defect chalcopyrite cadmium gallium selenide, neutral cadmium vacancy (VCd), +3% biaxial (001) strain, 35-atom supercell, elemental reference states by r2SCAN (remark: doubtful: it includes the strain energy of another functional's geometry) → defect formation energy 3.5 eV
Ta2WMoC4 in Amm2, neutral tantalum vacancy (VTa) (site 1 of 2), periodic cell with 24 atoms by r2SCAN → mean outward NN displacement Δr around the defect 0.125 Å, maximum displacement of a host atom from its unrelaxed position 0.172 Å
InGa2P2As in P3m1 by GFN1-xTB (tight binding) → single-crystal elastic constant C44 29.68 GPa, Poisson's ratio (Hill) 0.294, empirically estimated Vickers hardness 4.931 GPa
vacancy-ordered double perovskite cesium hexabromoplatinate, (110) facet, 7.5 Å thick film by PBEsol → ⟨dNN⟩ 2.724 Å, slab thickness d between the centres of the outermost atoms 7.056 Å, min. internuclear distance 2.463 Å
AuAg in R-3m, (11-20) facet, 8.8 Å thick film by revPBE (remark: doubtful) → D(E) averaged from about 0.2 eV below to about 0.2 eV above EF 0.247 states/eV per atom
SnGe in Imm2, (010) surface, 19.7 Å film, hydrogen-capped by PBE → D(E) averaged from about 0.2 eV below to about 0.2 eV above EF 0.018 states/eV per atom, E_surf with the bulk solid and H2 molecules as reference states 0.413 J/m^2
CrB-type vanadium monoboride, (001) facet, 7.4 Å thick film by r2SCAN → work function Φ 4.0 eV
CdZnTe2 in P3m1, (11-20) facet, 6.8 Å thick film by PBE → EA 3.6 eV
A-type scandia, (0001) facet, 5.6 Å thick film by PBEsol → EA 3.2 eV
In3P2As in P3m1, (11-20) facet, 4.2 Å thick film by HSE06@PBE → calculated Eg (direct) 2.405 eV
AlGaMgO4 in R3m, (11-20) facet, 4.8 Å thick film by HSEsol → ionisation energy 7.7 eV
HfZrTi6N8 in Amm2 by SevenNet-0 (machine-learned potential) → B0 273 GPa
Hf3ZrTi2N6 in C2/m, (100) surface, 4.7 Å film by r2SCAN → surface energy 3.1 J/m^2
NbTiO4 in Cmmm, (010) facet, 6.8 Å thick film by PBE → ⟨dNN⟩ 1.921 Å, slab thickness d between the centres of the outermost atoms 6.245 Å, min. internuclear distance 1.867 Å
Sc6Se3Te2S4, freestanding sheet by HSE03 (remark: doubtful: it includes the strain energy of another functional's geometry) → alloy formation energy referenced to the corresponding Sc2SeTe2 and Sc2SeS2 sheets 29.47 meV atom⁻¹
LiInS2, (11-20) film, about 8 Å thick (on the ordered crystal's own axes) by PBEsol → ionisation energy 6.4 eV
Hf2TaNb2C5 in C2/m by WC (remark: doubtful: it includes the strain energy of another functional's geometry) → E_f -0.8 eV/atom
InGaC3N6 in R3c by PBEsol → E_f 0.0 eV/atom
SnIn in C2/m by PET-OMAD-S (machine-learned potential) → E_f 0.0 eV/atom
TiSSe, neutral selenium vacancy (VSe) in a sheet, periodic cell with 36 atoms by HSE06 (remark: doubtful) → ionisation energy 5.5 eV
BiSb (bismuth antimonide) in R3m, (11-20) facet, 6.7 Å thick film by PET-OMAD-S (machine-learned potential) → surface energy 0.6 J/m^2
SnSiGeO6 in P1 by BLYP+D3 (remark: doubtful) → harmonic average of the effective mass of holes over crystal directions 4.081 m0
HfSn3S4Se4 in Pm, freestanding sheet, 1 monolayer by HSE06@PBE (remark: doubtful) → ionisation energy 6.5 eV
rock salt vanadium monocarbide, boron substitutional on carbon (B_C), substituted fraction x = 1/16 by r2SCAN → a 4.156 Å, average distance from the impurity site to the 6 nearest atoms 2.119 Å, relative variation of the volume per atom 0.523 %
InGaAsSb in Pmm2, silicon substitutional on gallium (SiGa), substituted fraction x = 1/8 by r²SCAN+rVV10 → energy of substitution 1.3 eV
MnCoFeNi5 in P4/mmm by MEAM (force field) → mean atomic volume 11 Å^3/atom
PtSSe in P3m1 by rev-vdW-DF2 → mean atomic volume 19 Å^3/atom
Rh, (111) film, about 11 Å thick, with Au for the outermost Rh by RPBE → work function Φ 5.1 eV
TaWN2 in P3m1, (11-20) facet, 9.1 Å thick film by PBE → D(E) averaged from about 0.2 eV below to about 0.2 eV above EF 0.421 states/eV per atom
CdSnCl6, neutral antisite chlorine on the tin sublattice (ClSn) in a sheet, 32-atom host supercell, chemical potentials taken from the elemental phases by PBE → defect formation energy 7.8 eV
Cu2ScAlO4 in P2/m, neutral aluminum vacancy (VAl), 32-atom host supercell, chemical potentials taken from the elemental phases by vdW-DF-C09 (remark: doubtful: it includes the strain energy of another functional's geometry) → defect formation energy 9.0 eV
In (indium) in Im-3m, (110) facet, 10.8 Å thick film by PBE → ⟨dNN⟩ 3.230 Å, slab thickness d between the centres of the outermost atoms 7.884 Å, min. internuclear distance 3.197 Å